With GGA-PBEsol, we obtain for the Al impurity on the (111) surface of cobalt (Co) in #225 (Al adatom in a terrace hcp hollow of the unreconstructed stepped (332) surface, 11.3 Å terraces separated by close-packed B steps with triangular microfacets, one adatom per 7.3 Å of step) a magnetic moment on the Al atom of 0.0 μB.